DFT results

We ran r²SCAN on Ir2 Mn1 Ta1 (P4/mmm) and found that its magnetic moment is 0.00 μB/atom.
We ran r²SCAN+rVV10 on Na4 Se4 V1 (P42/nmc) and found that its magnetic moment is 0.11 μB/atom.
When Na2 O7 Sr1 U2 (I4/mmm) is calculated with r²SCAN+U, the magnetic moment is 0.00 μB/atom.
We ran r²SCAN+U on Ag1 Br5 Na1 Pu1 (C2/c) and found that its magnetic moment is 0.62 μB/atom.
When Ag2 Cu1 Mn1 O4 (P2/m) is calculated with r²SCAN+U, the magnetic moment is 0.00 μB/atom.
When dicobalt boride (Pnma) is calculated with r²SCAN, the magnetic moment is 0.72 μB/atom. As measured, Co2B (I4/mcm) has a saturation moment per atom of 0.507 μB (printed per 3d atom).
We ran r²SCAN on Cu1 Fe1 La2 Mg4 (Amm2) and found that its magnetic moment is 0.24 μB/atom.
When Ge6 Nb5 V5 (Amm2) is calculated with r²SCAN, the magnetic moment is 0.00 μB/atom.
We ran r²SCAN on CoIr (P-6m2) and found that its magnetic moment is 1.30 μB/atom.
When Br12 Cs4 Li1 Mn3 (Im-3m) is calculated with r²SCAN+U+rVV10, the magnetic moment is 0.70 μB/atom.
When Bi1 Ga2 Sr6 (Immm) is calculated with r²SCAN, the magnetic moment is 0.10 μB/atom.
We ran r²SCAN+rVV10 on C6H6CrN4S2 (P212121) and found that its magnetic moment is 0.00 μB/atom.
When Pd3 Sc7 (P63mc) is calculated with r²SCAN, the magnetic moment is 0.27 μB/atom.
When rubidium hexafluorotungstate(V) (P-1) is calculated with r²SCAN+U, the magnetic moment is 0.12 μB/atom.
When As4 Ir1 La2 Rh3 (P-4m2) is calculated with r²SCAN, the magnetic moment is 0.05 μB/atom.
When Cl6 Cs2 Li1 Pu1 (Fm-3m) is calculated with r²SCAN+U, the magnetic moment is 0.50 μB/atom.
We ran r²SCAN+U on B4 Ce1 Cr3 O12 (R32) and found that its magnetic moment is 0.50 μB/atom.
We ran r²SCAN+rVV10 on Cs2 Np1 Te3 (Cmcm) and found that its magnetic moment is 0.00 μB/atom.
We ran r²SCAN on Ga1 Ge1 La2 (Amm2) and found that its magnetic moment is 0.26 μB/atom.
When Cs2Pu3RuO12 (P-1) is calculated with r²SCAN+U, the magnetic moment is 0.56 μB/atom.
We ran r²SCAN+rVV10 on Ac3 Rb3 Te8 U1 (R-3m) and found that its magnetic moment is 0.13 μB/atom.
When Pa3 Rb1 S6 (P21/m) is calculated with r²SCAN+rVV10, the magnetic moment is 0.40 μB/atom.
When O11 Ru4 Sr4 (Pm) is calculated with r²SCAN, the magnetic moment is 0.42 μB/atom.
We ran r²SCAN on C1 Co2 Si2 Y2 (C2/m) and found that its magnetic moment is 0.00 μB/atom.
When Ca3 N6 Pu2 Y1 (C2/m) is calculated with r²SCAN, the magnetic moment is 0.58 μB/atom.
When Co3 Mg2 Si1 (P63/mmc) is calculated with r²SCAN, the magnetic moment is 0.00 μB/atom.
We ran r²SCAN+U on BiCr2IrO8 (Cmmm) and found that its magnetic moment is 0.33 μB/atom.
When neptunium tetrachloride (C2/m) is calculated with r²SCAN+rVV10, the magnetic moment is 0.60 μB/atom.
We ran r²SCAN on Np2 O9 Rb3 Sr1 (P-3m1) and found that its magnetic moment is 0.00 μB/atom.
We ran r²SCAN on Al1 Cu1 Ti2 (P4/mmm) and found that its magnetic moment is 0.44 μB/atom.
We ran r²SCAN+rVV10 on C4H10Cl4MoO2 (Cc) and found that its magnetic moment is 0.10 μB/atom.
When Br6 Mg1 Np1 Tl1 (P-31c) is calculated with r²SCAN+rVV10, the magnetic moment is 0.44 μB/atom.